First-principles data

Crystal  Space group  Case  Functional  Result  lab value
TaMoB  Cmcm  -  DFT (r2SCAN)  volumetric mass density 12.47 g cm⁻³; decomposition energy (negative if stable) 42 meV atom⁻¹; crystal binding energy relative to isolated atoms 7.19 eV atom⁻¹; DOS at E<sub>F</sub> 0.34 per eV per atom  -
CaAgIn4  Cmcm  -  revTPSS  volumetric mass density 6.99 g cm⁻³; DOS at E<sub>F</sub> 0.30 per eV per atom  -
ScRuGa<sub>3</sub>  Pm-3m  -  DFT (r2SCAN)  volumetric mass density 7.36 g cm⁻³; decomposition energy (negative if stable) -29 meV atom⁻¹; crystal binding energy relative to isolated atoms 4.38 eV atom⁻¹; DOS at E<sub>F</sub> 0.26 per eV per atom  -
Pd<sub>2</sub>AgAl  Fm-3m  -  DFT (r2SCAN)  volumetric mass density 9.57 g cm⁻³; decomposition energy (negative if stable) 113 meV atom⁻¹; crystal binding energy relative to isolated atoms 4.17 eV atom⁻¹; DOS at E<sub>F</sub> 0.36 per eV per atom  -
Y<sub>3</sub>Si<sub>4</sub>  Immm  non-spin-polarized  DFT (r2SCAN)  volumetric mass density 4.39 g cm⁻³; crystal binding energy relative to isolated atoms 5.23 eV atom⁻¹; DOS at E<sub>F</sub> 0.302 per eV per atom  -
Bi7WAs8S24  P1  -  r²SCAN+rVV10  volumetric mass density 5.30 g cm⁻³; decomposition energy (negative if stable) 100 meV atom⁻¹; crystal binding energy relative to isolated atoms 3.36 eV atom⁻¹  -
Nb3Tc  P4/mmm  -  DFT (r2SCAN)  volumetric mass density 9.22 g cm⁻³; decomposition energy (negative if stable) 5 meV atom⁻¹; crystal binding energy relative to isolated atoms 6.62 eV atom⁻¹; DOS at E<sub>F</sub> 0.58 per eV per atom  -
Cu<sub>8</sub>In<sub>4</sub>Al<sub>4</sub>PTe<sub>15</sub>  P1  -  HSEsol  volumetric mass density 5.71 g cm⁻³; decomposition energy (negative if stable) 36 meV atom⁻¹  -
Ni<sub>16</sub>Sn<sub>15</sub>WO<sub>48</sub>  R3  -  r²SCAN+U  volumetric mass density 6.84 g cm⁻³; decomposition energy (negative if stable) 66 meV atom⁻¹  -
hexagonal Na<sub>3</sub>Sb  P6<sub>3</sub>/mmc  -  r²SCAN+rVV10  volumetric mass density 2.75 g cm⁻³; crystal binding energy relative to isolated atoms 2.11 eV atom⁻¹  density = 2.67 g/cm³ (hexagonal, calculated from crystal structure)
1T-SnSe<sub>2</sub>  P-3m1  -  rev-vdW-DF2  volumetric mass density 5.83 g cm⁻³; decomposition energy (negative if stable) -14 meV atom⁻¹  density = 6.01 g/cm³ (trigonal)
AgBi<sub>3</sub>Ge<sub>6</sub>O<sub>18</sub>  P1  -  DFT (r2SCAN)  volumetric mass density 5.76 g cm⁻³; decomposition energy (negative if stable) 88 meV atom⁻¹; crystal binding energy relative to isolated atoms 4.47 eV atom⁻¹  -
Nb<sub>36</sub>CrSi<sub>23</sub>  Pmm2  -  DFT (PBEsol)  volumetric mass density 7.17 g cm⁻³; decomposition energy (negative if stable) 52 meV atom⁻¹; DOS at E<sub>F</sub> 0.61 per eV per atom  -
SnHgAg<sub>2</sub>Te<sub>4</sub>  I-4, No. 82  -  r²SCAN+rVV10  volumetric mass density 6.51 g cm⁻³; decomposition energy (negative if stable) 16 meV atom⁻¹; crystal binding energy relative to isolated atoms 2.71 eV atom⁻¹  -
ordered Hf<sub>0.75</sub>Zr<sub>0.25</sub>N  Cmmm  -  DFT (r2SCAN)  volumetric mass density 12.10 g cm⁻³; decomposition energy (negative if stable) 44 meV atom⁻¹; crystal binding energy relative to isolated atoms 7.39 eV atom⁻¹; DOS at E<sub>F</sub> 0.31 per eV per atom  -
Rb<sub>2</sub>SiSb<sub>2</sub>  Ibam  -  DFT (r2SCAN)  volumetric mass density 3.72 g cm⁻³; decomposition energy (negative if stable) 42 meV atom⁻¹; crystal binding energy relative to isolated atoms 2.67 eV atom⁻¹  -